DFT results

crystal & symmetry & system & expt. & method & result \\
\hline
Ba2SnS4 & P21/c & - & - & G0W0@r²SCAN (with r²SCAN's spin-orbit coupling added) & calculated spin-orbit-corrected G0W0 minimum direct gap 3.56 eV; calculated energy of the minimum direct gap above Eg in G₀W₀ with SO coupling 0.00 eV \\
Hf4Nb4TlSi8Sb4Te4 & Cmmm, No. 65 & - & - & r²SCAN+rVV10 & net magnetization 0.00 μB per atom \\
Ra2ZrTaO6 & R-3m, No. 166 & neutral vacant O site, O-rich conditions & - & r²SCAN & E_form 7.09 eV \\
Zn3WO6 & R3, No. 146 & - & - & HSE06 & calculated VBM–CBM gap 4.10 eV \\
CaBi2O4 & C2/c, No. 15 & (10-1) surface plane & - & r²SCAN & VBM depth below vacuum 5.18 eV \\
KYHf2Te2O12 & P-3, No. 147 & - & - & HSE06 & calculated minimum direct band gap 5.05 eV \\
Ba2CaTe3 & P-3m1, No. 164 & - & - & HSE06 & calculated VBM–CBM gap 2.18 eV \\
Ca6HfO8 & Fm-3m & ion: He, by: interstitial, directions: 1 & - & HSE06 (on a learned potential's structures, which DFT didn't relax again where its forces were small, with any size correction from that potential's own relaxations, and in HSE06's lattice) & HSE06-calculated migration energy Em of He_i along the easiest route 2.32 eV \\
Hf4AsN4Te & P-3m1 & - & - & r²SCAN & E_form -1.59 eV atom⁻¹ \\
rhombohedral antimony telluride & - & - & density 6.44 g/cm³ (298 K), cohesive energy 2.53 eV per atom (heats of formation) & r²SCAN+rVV10 & mass density 6.33 g cm⁻³; energy above the lowest-energy combination of other phases -36 meV/atom; cohesive energy (E_coh) 2.75 eV atom⁻¹ \\
CaAc2ZrTe6 & P21/c & - & - & r²SCAN+rVV10 & net magnetization 0.00 μB per atom \\
TlMn7O12 & Im-3, No. 204 & - & - & r²SCAN & V/N 10.1 Å3/atom \\